Simulation summary

Crystal  Symmetry  Functional  Remark  Heat of formation [eV atom⁻¹]  experiment
Mg3O5Sn2  I4/mmm  SevenNet-l3i5 (machine-learned potential)  doubtful: it relaxed to a cell whose proportions differ from the given one's by over 8%  -1.81  -
AlB2N3  P63/mmc  DFT-LDA  doubtful: it includes the strain energy of another functional's geometry  -0.66  -
CaHf2O6Sr  P4/mmm  DFT (r2SCAN)  doubtful: it includes the strain energy of another functional's geometry  -3.64  -
AuBO2  R-3m  DFT (r2SCAN)  doubtful: it includes the strain energy of another functional's geometry  -0.55  -
BeHg2Te3  P3m1  PBE+D3(BJ)  -  -0.09  -
Hf2Si6Ti  C222  PET-OMAD-S (machine-learned potential)  -  -0.59  -
Sb3AgSn  Cm  DFT-LDA  doubtful: it includes the strain energy of another functional's geometry  0.16  -
CdMg3SSe3  R3m  PET-OMAD-S (machine-learned potential)  -  -1.09  -
ordered MoSe0.25Te1.75  P3m1  DFT (r2SCAN)  doubtful: it includes the strain energy of another functional's geometry  -0.33  -
CrN6Nb3Ti2  Cm  PET-OMat-S (machine-learned potential)  -  -1.13  -
CaO2Pb  Pmma  DFT (r2SCAN)  doubtful: it includes the strain energy of another functional's geometry  -2.12  -
CSi  P3m1  DFT (r2SCAN)  doubtful: it includes the strain energy of another functional's geometry  -0.36  CSi (phase not stated): formation enthalpy = -15 kcal/mol (298 K)
Ga2AlAs3  Imm2  DFT-LDA  doubtful: it includes the strain energy of another functional's geometry  -0.35  -
BaCd  Pm-3m  DFT (r2SCAN)  -  -0.35  -
Ge2Si2Ti3Zr  Pmm2  DFT (PBE)  -  -0.48  -
O5Ta2  Pmmn  DFT (r2SCAN)  doubtful: it includes the strain energy of another functional's geometry  -3.10  O5Ta2 (β): formation enthalpy = -489 kcal/mol (powder, 298.15 K, combustion bomb calorimetry)
GaN3ScY  Cm  PET-OMat-S (machine-learned potential)  -  -1.18  -
PtAu  R-3m  RPBE  -  0.03  -
VMn3N  Pm-3m  revPBE  doubtful: it includes the strain energy of another functional's geometry  -0.24  -
Au4AlGa3O8  P-3m1  DFT (PBE)  -  -1.34  -
In2GaPSb2  Imm2  MACE-MPA-0 (machine-learned potential)  -  -0.14  -
Ge3O8Zr  Immm  DFT (r2SCAN)  -  -2.24  -
Ti6IrPd  P-6m2  DFT (PBEsol)  -  -0.32  -
AuNa3O3  P42/mnm  SevenNet-l3i5 (machine-learned potential)  -  -1.08  -
MoNbPt2  Pmm2  DFT (PBEsol)  -  -0.53  -
MoN2Zr  P3m1  PET-OMat-S (machine-learned potential)  -  -0.87  -
KO6ScTi2  P4/mmm  DFT (PBE)  -  -2.76  -
TiNb3Ru6Al2  P-3m1  DFT (PBE)  doubtful: it includes the strain energy of another functional's geometry  -0.59  -
Co2TaW2  I4/mmm  DFT-LDA  -  0.04  -
Ba2BiTaO6  R-3  SCAN  doubtful: it includes the strain energy of another functional's geometry  -2.77  -
TaWCSi  R3m  DFT (PBE)  -  -0.15  -
YPt2Ga2  I4/mmm  DFT (PBE)  -  -0.87  -